C on O's site (in the electrode's outer plane; nearest its centre are C at 0.0 Å, N at 1.4 Å and Ti at 2.1 Å) in a stack of amorphous Ta2O5 capacitor with TiN(001) electrodes and 5.2 excess O atoms per nm² was studied in PBEsol on r²SCAN geometries (remark: atoms' shifts narrowly missed their lab check; one small model of the interface; includes a wider rearrangement of the stack; atoms move off their sites), where its initial-state N 1s binding-energy shift caused by the defect (one atom 1.4 Å from the defect's centre) equals 0.71 eV, its initial-state Ti 2p binding-energy shift caused by the defect (one atom 2.1 Å from the defect's centre) equals -0.05 eV, its initial-state Ti 2p binding-energy shift caused by the defect (one atom 2.2 Å from the defect's centre, the 3rd highest in value of 3 sorts there) equals -0.50 eV, its initial-state Ti 2p binding-energy shift caused by the defect (one atom 2.2 Å from the defect's centre, the 2nd highest in value of 3 sorts there) equals 0.00 eV, its initial-state Ti 2p binding-energy shift caused by the defect (one atom 2.2 Å from the defect's centre, the highest in value of 3 sorts there) equals 0.18 eV and its initial-state Ti 2p binding-energy shift caused by the defect (one atom 2.3 Å from the defect's centre) equals -0.05 eV.
Interstitial F (2.3 Å into the electrode from the electrode's outer plane; nearest its centre are F at 0.0 Å, Ti at 2.2 Å and Ti at 2.2 Å) in a stack of MIM structure with a monoclinic HfO2(010) dielectric and TiN(001) electrodes was studied in PBEsol on r²SCAN geometries (remark: atoms' shifts narrowly missed their lab check; one small model of the interface; the stack has a lower, rebuilt form; includes a wider rearrangement of the stack; atoms move off their sites), where its initial-state N 1s binding-energy shift caused by the defect (one atom 2.9 Å from the defect's centre, the lower in value of 2 sorts there) equals -0.10 eV, its initial-state N 1s binding-energy shift caused by the defect (mean over 2 atoms 2.9 Å from the defect's centre, the higher in value of 2 sorts there) equals 0.08 eV, its initial-state Ti 2p binding-energy shift caused by the defect (one atom 2.9 Å from the defect's centre) equals -0.09 eV, its initial-state N 1s binding-energy shift caused by the defect (one atom 3.0 Å from the defect's centre) equals 0.11 eV and its initial-state N 1s binding-energy shift caused by the defect (mean over 2 atoms 3.1 Å from the defect's centre) equals 0.00 eV.
An N vacancy with added 2 F (charge +1; 1.1 Å into the GaN from the interface at the Ga face (0001) of GaN; nearest its centre are F at 0.9 Å, F at 1.4 Å and Ga at 1.9 Å) in a stack of Al2O3 on GaN(0001) was studied in PBEsol on HSE06 geometries (remark: atoms' shifts narrowly missed their lab check; one small model of the interface; the glass has partly ordered; includes a wider rearrangement of the stack), where its initial-state N 1s binding-energy shift caused by the defect (one atom 3.0 Å from the defect's centre) equals 0.52 eV, its initial-state N 1s binding-energy shift caused by the defect (one atom 3.1 Å from the defect's centre) equals 0.51 eV, its initial-state Al 2p binding-energy shift caused by the defect (one atom 3.1 Å from the defect's centre) equals -0.23 eV, its initial-state N 1s binding-energy shift caused by the defect (one atom 3.3 Å from the defect's centre) equals 0.34 eV, its initial-state Ga 2p binding-energy shift caused by the defect (one atom 3.4 Å from the defect's centre) equals 0.35 eV and its initial-state N 1s binding-energy shift caused by the defect (one atom 3.4 Å from the defect's centre) equals 0.25 eV.